Calculated properties

| formula | symmetry | case | experimental value | method | result |
|---|---|---|---|---|---|
| B1 CTa | - | - | shear modulus = 220 GPa (B1, 300 K), Young's modulus = 537 GPa (face-centered cubic), C11 = 595 GPa (B1, single crystal, ultrasonics), C12 = 150 GPa (B1, single crystal, neutron data), C44 = 153 GPa (B1, single crystal, ultrasonics), Poisson's ratio = 0.24 (face centered cubic) | PET-OMAD-S (machine-learned potential) | shear modulus (Hill average) 156.3 GPa; Young's modulus (Hill average) 400.9 GPa; elastic constant C11 663.2 GPa; elastic constant C12 129.3 GPa; elastic constant C44 107.5 GPa; Poisson's ratio (Hill average) 0.282 |
| Ca2ZnCdP2 | P2/m | 2 + 2 superlattice | - | DFT-PBEsol | shear modulus (Hill average) 29.66 GPa; Young's modulus (Hill average) 76.31 GPa; median energy of the optical transitions 3.215 eV; Poisson's ratio (Hill average) 0.286; longitudinal speed of sound in a polycrystal 4.969 km/s; transverse speed of sound in a polycrystal 2.718 km/s |
| Ta2Nb2FePt | Cmmm | 2 + 2 superlattice | - | SevenNet-0 (machine-learned potential) | shear modulus (Hill average) 37.85 GPa; Young's modulus (Hill average) 107.6 GPa; Poisson's ratio (Hill average) 0.422; longitudinal speed of sound in a polycrystal 4.596 km/s; transverse speed of sound in a polycrystal 1.691 km/s; elastic Debye temperature 223.6 K |
| I6Rb2Zr | Fm-3m | - | - | PET-OMat-S (machine-learned potential) | shear modulus (Hill average) 4.70 GPa; Young's modulus (Hill average) 12.04 GPa; elastic constant C11 13.56 GPa; elastic constant C12 6.90 GPa; elastic constant C44 5.93 GPa; Poisson's ratio (Hill average) 0.280 |